bare (0001) face of beta-Si₃N₄, C atom (bonded to 3 H, and to Si of the surface) of intact adsorbed InMe3, coverage 0.67 per nm²
functional: r2SCAN ΔSCF on r2SCAN+rVV10 geometries
remark: not checked against measurements; the surface is metastable, as it has a lower form; partly dissociated, with a bond stretched by over 18%; at best metastable, as a reacted form is lower
C 1s binding energy shift with respect to C bound to 3 H and one In in gaseous trimethylindium: 0.35 eV
initial-state part of the C 1s shift (relative to C bonded to 3 H and In in gaseous InMe3): 1.30 eV
final-state (screening) part of the C 1s shift (relative to C bonded to 3 H and In in gaseous InMe3): -0.95 eV

reaction in which H₂O₂ in water oxidizes the silicon–germanium bond of the SiGe model cluster SiF₃-GeH₃, 3 further explicit waters, etchant at 1 mol/L, multistep oxidation
functional: r2SCAN-D4/SMD//B3LYP-D4
remark: this method missed its lab check; ωB97M-V's barriers for Ge and SiGe are far above those from measured etch rates
maximum Gibbs energy rise from the reactants or any minimum to a later transition state at 25 °C: 25.2 kJ/mol
base-10 logarithm of the per-bond Eyring rate in s⁻¹ at 25 °C and an etchant concentration of 1 mol L⁻¹: 8.4

free pair of neutral gallium and krypton atoms, lowest electronic state found, positive if the Kr end is positive
functional: scalar-relativistic r2SCAN
electric dipole moment at an internuclear distance of 2 Å: 4.03 D
electric dipole moment at an internuclear distance of 2.2 Å: 3.28 D
electric dipole moment at an internuclear distance of 2.4 Å: 2.56 D
electric dipole moment at an internuclear distance of 2.6 Å: 1.94 D
electric dipole moment at an internuclear distance of 2.8 Å: 1.43 D
electric dipole moment at an internuclear distance of 3 Å: 1.03 D

bare Ru(0001) slab, reaction Ru(dmbd)(CO)3 → Ru(dmbd)(CO)2* + CO* (Ru(dmbd)(CO)3 = tricarbonyl(2,3-dimethylbutadiene)ruthenium) at a full inhibitor layer of (dimethylamino)trimethylsilane (bound by SiMe3(NMe2) → SiC5H14N* + ½ H2; 1.9 per nm²), 1.57 nm² cell, gas at 10 Pa
functional: transition-state theory on rev-vdW-DF2//r2SCAN+rVV10
remark: not checked against measurements; from a constrained structure, not a true saddle; the inhibitors move aside, over an unknown barrier; the rate leaves out the wait in a deeper state, so may be far too fast; the top may be a constrained point on the way into the layer; with estimated vibrations
log10 of the site-normalized net reaction rate in s⁻¹ at 150 °C, with competing channels neglected: -15.7
log10 of the site-normalized net reaction rate in s⁻¹ at 250 °C, with competing channels neglected: -13.2
log10 of the site-normalized net reaction rate in s⁻¹ at 350 °C, with competing channels neglected: -11.4

gaseous MnH(CO)2, name: dicarbonylhydridomanganese
functional: ωB97M-V//ωB97X-D3(BJ)
remark: spin-contaminated
C 2p character of the excess-electron orbital in the relaxed anion: 44 %
O 2p character of the excess-electron orbital in the relaxed anion: 25 %
Mn 3d character of the excess-electron orbital in the relaxed anion: 25 %
residual weight of the relaxed anion's extra-electron orbital after projecting out the occupied free-atom shells: 6 %
r.m.s. radius of the attached electron's orbital in the geometry-optimised anion: 1.8 angstrom

(100)-oriented Ge slab with a 2×1 reconstruction and every dimer atom singly terminated by Cl, recoil ejection of Cl from the surface, kick along the outward normal to the Cl atom, which has 1 Cl-Ge bond to the surface and is outermost, 1.28 nm² cell at 0 K, one trajectory after a recoil of 4.043 eV
functional: r2SCAN molecular dynamics
ΔE_pot at 13.19 fs: 1.03 eV
ΔE_pot at 25.24 fs: 1.93 eV
ΔE_pot at 43.66 fs: 2.72 eV
ΔE_pot at 68.14 fs: 3.19 eV
ΔE_pot at 99.4 fs: 3.44 eV

BN (boron nitride) (F4̄3m), vacancy on the nitrogen sublattice (VN), charge +2, spin 1/2, about Td symmetry
functional: DD-PBE0 on HSE06 geometries
net spin magnetization summed over all B sites: 0.81 electrons
net spin magnetization summed over all N sites: 0.19 electrons

N on O's site in amorphous In-Ga-Zn oxide (In:Ga:Zn = 10:1:1), at an O site originally bonded to In at 2.09 Å, In at 2.15 Å, In at 2.26 Å, In at 2.42 Å
functional: HSE06
remark: a learned potential made the glass; not checked against measurements, and a related check on crystals missed; one site in one model; includes a lasting rearrangement of the glass
(+1/−1) defect level above the top of the valence band: 1.64 eV

PtSi(010) surface (MnP prototype) with one fluorine adatom per simulation cell, 134 Å² surface cell
functional: r²SCAN
mean interatomic distance of bonded Si–F pairs linking added atoms and substrate: 1.60 angstrom

(Zn, Mo)-codoped w-AlN with Zn on 12.5% and Mo on 4.17% of cation sites, stress-free, one quasi-random Al40Zn6Mo2N48 cell
functional: r2SCAN+rVV10
unit-cell volume per cation site: 21.40 Å^3
lattice constant ratio (c/a): 1.596
average internal parameter u: 0.3829

TiSi₂ (titanium disilicide) (Fddd), C54 structure, axes b < a < c, in biaxial tension in (100), equal strains in the plane, free along its normal
functional: r²SCAN
Ti-Si bond length (most elongated bond) under a biaxial strain of 0%: 2.545 angstrom
Ti-Si bond length (most elongated bond) under a biaxial strain of 0.8%: 2.564 angstrom
Ti-Si bond length (most elongated bond) under a biaxial strain of 2%: 2.592 angstrom
Ti-Si bond length (most elongated bond) under a biaxial strain of 4%: 2.640 angstrom
Ti-Si bond length (most elongated bond) under a biaxial strain of 6%: 2.687 angstrom
Ti-Si bond length (most elongated bond) under a biaxial strain of 8%: 2.735 angstrom

gaseous ZrO, name: zirconium monoxide
functional: B2GP-PLYP-D3(BJ)//ωB97X-D3(BJ)
remark: a ground state's spin is unsure
electronic energy of the triplet state with respect to the singlet state: 0.09 eV

alpha-titanium (P6₃/mmc), interstitial nitrogen (Nᵢ), in the lowest form on its migration path
functional: PBEsol
remark: this method missed its lab check
defect relaxation volume: 4.8 Å^3

zinc and vanadium co-doped AlN, rocksalt phase, at 16.7% and 8.33% of the cation sites, respectively, stress-free, one quasi-random Al36Zn8V4N48 cell
functional: PBEsol
remark: the same calculation in HSE06 missed its lab check
calculated energy gap (counting any defect levels): 0.46 eV

CHCHCHCO on Rh(211)
functional: r2SCAN+rVV10//rev-vdW-DF2
remark: the same calculation in rev-vdW-DF2 missed its lab check; the slab's lower magnetic state isn't used
formation energy relative to CH₄(g), H₂O(g) and H₂(g): 4.00 eV

tetragonal (P42/nmc) HfO2 with Y on 12.5% of the cation sites and compensating vacancies on 3.12% of the O sites, with the dopants clustered on neighbouring sites, stress-free, Hf28Y4O62 cell
functional: HSE06
remark: the same calculation in r2SCAN+rVV10 missed its lab check; the tetragonal cell is distorted, and is tetragonal only on average; the cell is held, and may deform if free; linear only in small fields; functionals disagree widely
direction-averaged clamped-strain static permittivity: 29.8
lowest principal static dielectric constant at constant strain: 19.8
second-largest principal static permittivity at constant strain: 30.8
highest principal static relative permittivity at constant strain: 38.8

free pair of neutral silicon and gallium atoms, lowest electronic state found, classical scattering by the repulsive part of the potential, by centre-of-mass energy
functional: scalar-relativistic ωB97M-V
remark: not checked against measurements
transport cross section at 100 eV: 3.07 Å²
transport cross section at 300 eV: 1.80 Å²
transport cross section at 1000 eV: 0.921 Å²
transport cross section at 3000 eV: 0.426 Å²

HI on Si-terminated MnP-type RhSi(011), axes b < a < c
functional: r2SCAN+rVV10//rev-vdW-DF2
remark: the same calculation in rev-vdW-DF2 missed its lab check on binding energies; some starts fell apart, so it may be short-lived
harmonic ΔG_ads at 200 °C, 10 Pa: 0.55 eV
harmonic ΔG_ads at 300 °C, 10 Pa: 0.77 eV
harmonic ΔG_ads at 400 °C, 10 Pa: 0.98 eV

interstitial O in amorphous In-Ga-Zn oxide (In:Ga:Zn = 1:3:6), at a site where it rests at charge 0 as a peroxide ion, with O bonded to Ga at 1.95 Å, Zn at 2.00 Å, Zn at 2.23 Å, and O bonded to In at 2.31 Å, In at 2.36 Å, Fermi level at the conduction band minimum, against ½O2
functional: HISS
remark: a learned potential made the glass; not checked against measurements, and a related check on crystals missed; one site in one model
formation energy of the defect in the 0 charge state: 1.16 eV

the reaction Mo((CH3)3CN)2(N(CH3)2)2* → Mo((CH3)3CN)(N(CH3)2)2* + (CH3)3CN* on Mo(110) precovered with 1.1 (CH3)3CN per nm², 1.75 nm² cell
functional: RPBE//rev-vdW-DF2
remark: only an estimate, as no saddle converged
transition-state energy relative to the gas-phase reactant: 1.18 eV
TS energy shift, covered minus clean surface, gas-referenced: 1.40 eV

AlN (aluminum nitride) (P6₃mc), (101̄0) cleavage through a layer of substitutional P on N sites, wurtzite structure, 1.62 P per nm² or 1 per 4 primitive cells of the plane, neutral cell, cut between atomic planes 1.79 Å apart, with Al and N outermost on both sides
functional: r²SCAN
rigid separation energy in the large-separation limit: 5.535 J m⁻²

peroxide defect formed by hole self-trapping (charge state +2) in amorphous In-Ga-Zn-O (In:Ga:Zn = 3:1:2), on atoms within a few Å of an O site at the top of the valence band, originally bonded to Ga at 1.86 Å, Zn at 1.98 Å, Zn at 2.16 Å, In at 2.21 Å
functional: HISS
remark: a learned potential made the glass; not checked against measurements, and a related check on crystals missed; a single hole may be bound too weakly; one site in one model
effective U of the defect: -0.38 eV

(100) surface of β-ZrF₄, reaction Zr* + F* + HI(g) → ZrI* + HF(g) at a top Zr atom (originally bonded to 6 F), 1.54 nm² cell
functional: HSE06-D3(BJ)//r2SCAN+rVV10
remark: not checked against measurements
ligand uptake energy (negative = exothermic): 0.22 eV

Gd-doped wurtzite AlN with Gd on 25% of cation sites, stress-free, one quasi-random Al36Gd12N48 cell
functional: PBEsol
static dielectric constant perpendicular to c at fixed strain: 10.76
c-axis static dielectric constant, strain-clamped: 13.36